According to r2SCAN, Zr₃Cu₃C [Fd3̄m, No. 227] has a plasma frequency of 2.25 eV, a rms Fermi velocity of 2.14 ×10⁵ m/s and a resistivity times mean free path of 22.9 ×10⁻¹⁶ Ω m².